Computed values

We ran r2SCAN's bands fitted to HSE06's (without spin-orbit coupling) on Zn4GeO6 (space group I-42d) (temperature: 300, bands: hse06, carriers: electrons, doping: 19) and found that its electronic gap of the bands employed (HSE06 hybrid functional) is 3.29 eV. When 2H-tungsten(IV) telluride (temperature: 900, bands: hse06, carriers: electrons, doping: 19) is calculated with r2SCAN's bands fitted to HSE06's (without spin-orbit coupling), the electronic gap of the bands employed (HSE06 hybrid functional) is 1.41 eV. When rhombohedral Bi6WO12 (space group R-3) (temperature: 900, bands: hse06, carriers: electrons, doping: 19) is calculated with r2SCAN's bands fitted to HSE06's (without spin-orbit coupling), the electronic gap of the bands employed (HSE06 hybrid functional) is 3.42 eV. We ran r2SCAN's bands fitted to HSE06's (without spin-orbit coupling) on NaSrHgBi (space group P42/mmc) (temperature: 300, bands: hse06, carriers: holes, doping: 19) and found that its electronic gap of the bands employed (HSE06 hybrid functional) is 0.43 eV.